{"formula": "the reaction PO* → O* + P* on Rh(100)", "xc": "rev-vdW-DF2", "stretched O-P bond length in the TS geometry (bond breaking) [Å]": 2.11, "TS imaginary mode frequency with a frozen slab (absolute value) [cm⁻¹]": 343, "Bader charge on the adsorbate in the transition state (net) [e]": -0.48, "zero-point vibrational energy correction to the forward reaction barrier [eV]": -0.05}